compound & space group & case & functional & remark & result \\
\hline
PuHgRb2Cl6 & P-1 & - & r2SCAN+rVV10 & - & n-type DOS effective mass 7.5 mₑ; CB effective density of states at room temperature 5.1e+20 per cm³; spacing of the two lowest conduction bands in the spin channel of the CBM 0.23 eV; exchange splitting between the conduction band minima of the two spin channels 1.14 eV; effective hole mass 2.4 mₑ; m_dh* 1.6 mₑ \\
Ag3CaO4 & Pm-3n & - & r²SCAN & - & CIELAB lightness L* 53; colour parameter a* -23; color parameter b* 4; CIELAB chroma C* 23 \\
NbV2W & P4/mmm & - & r²SCAN & - & unscreened Drude ħω_p 6.18 eV; lowest bare plasma energy over all polarisations 5.11 eV; lowest plasmon energy 11.16 eV; absorptance averaged over the solar spectrum in the opaque limit 34 %; daylight transmittance of a 10 nm film 17 %; spectral extent of optical hyperbolicity 0.00 eV \\
SnAlSr2 & P2_1/m & - & r²SCAN & - & imaginary part of the interband dielectric function at 3 eV 11; imaginary part of the interband dielectric function at 5 eV 5.7 \\
K2NaAg3C6N6 & P-31m & - & r²SCAN & - & bulk modulus B 19 GPa \\
ZnCu2La5 & I4/mcm & - & r²SCAN & metallic, and in good metals electrons carry most of the heat & Pugh's ductility index (B/G) 2.76; compressional wave velocity 2.97 km s⁻¹; transverse wave speed c_T 1.47 km s⁻¹; Debye-averaged speed of sound 1.65 km s⁻¹; Debye temperature θ_D 162 K; minimum lattice thermal conductivity 0.36 W/(m·K) \\
La3PTe2 & P-3m1 & - & HSE & - & calculated band gap 0.00 eV \\
Cr2ZnO7 & P2_1 & - & r2SCAN shifted to the HSE06 gap & - & principal refractive index at 589 nm (axis inclined 42° to c) 2.05; refractive index along the b axis at 589 nm 2.09; refractive index at 589 nm in a direction 27° from the a axis 2.10 \\
Ba3GeTe4 & Pmn2_1 & - & r2SCAN+rVV10 & - & volume 41.0 A^3/atom \\
ScVP & P4/nmm & - & r²SCAN & - & plasma frequency 3.60 eV; √⟨v_F²⟩ 3.93 ×10⁵ m/s; ρ_0 × λ 15.3 ×10⁻¹⁶ Ω m²; smallest intraband plasma frequency 2.77 eV; plasma frequency along the direction where it is highest 3.95 eV; ρλ product along the best axis 12.6 ×10⁻¹⁶ Ω m² \\
C4H7O2N & P2_1 & - & r2SCAN+rVV10 & - & stiffness coefficient c11 18.7 GPa; stiffness coefficient c12 9.9 GPa; stiffness coefficient c13 23.6 GPa; stiffness coefficient c22 12.9 GPa; stiffness coefficient c23 12.8 GPa; stiffness coefficient c33 60.3 GPa \\
CrIn2CdCl6 & I4/m & - & HSE & - & largest sphere-integrated Cr moment magnitude 3.44 μB \\
GaNi8As2 & Immm & - & r²SCAN & - & ρλ along the worst axis 18.6 ×10⁻¹⁶ Ω m² \\
Sc4SbTe3 & I4/mmm & - & r2SCAN+rVV10 & - & σ_abs/V for a small spherical nanoparticle in water at λ = 400–700 nm 14 μm²/μm³; σ_abs/V for a small spherical nanoparticle in water at λ = 700–1350 nm 18 μm²/μm³ \\
Zr4GaN2 & Cmcm & - & r²SCAN & - & Bader volume averaged over Zr sites 14.8 Å³; Bader volume averaged over Ga sites 24.1 Å³; Bader volume averaged over N sites 13.0 Å³ \\
EuSi6 & Cmcm & europium-151 Mössbauer spectra & r²SCAN & - & δ(Eu) relative to EuF3 -11.0 mm/s; Eu Mössbauer quadrupole coupling constant e²qQ 6.66 mm/s; principal EFG component V_zz at the Eu site 5.30 ×10²¹ V/m²; asymmetry parameter η of the Eu EFG tensor 0.27 \\
NbNi2TeSe2 & P21/m & - & r2SCAN+rVV10 & - & nearest-neighbour Ni–Se distance 2.34 Å; nearest-neighbour Nb–Se distance 2.49 Å; nearest-neighbour Ni–Te distance 2.54 Å \\
CoPdP2O7 & C2 & - & r2SCAN+U & - & electron occupation of the 2p subshell per oxygen atom 5.0; band center ε_2p − E_VBM of occupied O states -4.49 eV \\
Al8Ni2Ca & Pbam & - & r²SCAN & - & volume 16.1 A^3/atom \\
K3Sc3HfS8 & R-3m & - & r²SCAN & - & basal-plane hole effective mass 0.49 mₑ; hole effective mass along c 13 mₑ \\
PdAu2Zn & I4/mmm & - & r²SCAN & - & calculated SOC-corrected band gap 0.00 eV \\
PdFr2H6 & Fm-3m & - & r²SCAN & - & E_f -0.25 eV per atom \\
Ga2NbTi3 & P4/mmm & - & r²SCAN & - & density of states at the Fermi level 0.74 per eV per atom \\
Mn4MoV5 & P4/mmm & - & r²SCAN & - & E_f -0.19 eV per atom \\